Computed values

diamond cubic elemental silicon (space group Fd-3m), H at an interstitial site, in the lowest-energy configuration along its migration path
functional: DFT-PBEsol
remark: the same calculation in r2SCAN missed its lab check
lowest principal value of the elastic dipole (positive if it expands the crystal) (charge +1, Fermi level at the valence band top): 4.2 eV
middle principal value of the elastic dipole (positive if it expands the crystal) (charge +1, Fermi level at the valence band top): 4.2 eV
highest principal value of the elastic dipole (positive if it expands the crystal) (charge +1, Fermi level at the valence band top): 8.4 eV

o-hafnium(IV) oxide (space group Pca2_1), K at an interstitial site, in the lowest-energy configuration along its migration path
functional: DFT-HSE06
remark: a rival form or path lies close; not checked against measurements
lowest principal value of the elastic dipole (positive if it expands the crystal) (charge +1, Fermi level at the valence band top): 15.9 eV
middle principal value of the elastic dipole (positive if it expands the crystal) (charge +1, Fermi level at the valence band top): 26.8 eV
highest principal value of the elastic dipole (positive if it expands the crystal) (charge +1, Fermi level at the valence band top): 35.0 eV

wurtzite aluminium nitride (space group P6_3mc), H at an interstitial site, ground-state structure at each charge state q
functional: DD-r2SCAN
remark: not checked against measurements
lowest principal value of the elastic dipole (positive if it expands the crystal) (charge +1, Fermi level at the valence band top): 3.4 eV
middle principal value of the elastic dipole (positive if it expands the crystal) (charge +1, Fermi level at the valence band top): 3.4 eV
highest principal value of the elastic dipole (positive if it expands the crystal) (charge +1, Fermi level at the valence band top): 13.6 eV

4H-carborundum, Si-site Pt, ground-state structure at each charge state q
functional: DD-r2SCAN
remark: the spin is unsure; not checked against measurements
lowest principal value of the elastic dipole (positive if it expands the crystal) (charge 0): 4.9 eV
middle principal value of the elastic dipole (positive if it expands the crystal) (charge 0): 12.6 eV
highest principal value of the elastic dipole (positive if it expands the crystal) (charge 0): 12.9 eV

beta-Si3N4 (space group P63/m), interstitial Fe, in the lowest form on its migration path
functional: DFT-r2SCAN
remark: the supercell may bias an open shell's anisotropy; not checked against measurements
lowest principal value of the elastic dipole (positive if it expands the crystal) (charge +1, Fermi level at the valence band top): 2.3 eV
middle principal value of the elastic dipole (positive if it expands the crystal) (charge +1, Fermi level at the valence band top): 2.3 eV
highest principal value of the elastic dipole (positive if it expands the crystal) (charge +1, Fermi level at the valence band top): 4.1 eV

α-quartz silicon(IV) oxide (space group P3_221), Si-site B, ground-state structure at each charge state q
functional: DFT-HSE06
remark: not checked against measurements
lowest principal value of the elastic dipole (positive if it expands the crystal) (charge -1, Fermi level at the valence band top): -4.2 eV
middle principal value of the elastic dipole (positive if it expands the crystal) (charge -1, Fermi level at the valence band top): -4.0 eV
highest principal value of the elastic dipole (positive if it expands the crystal) (charge -1, Fermi level at the valence band top): -1.2 eV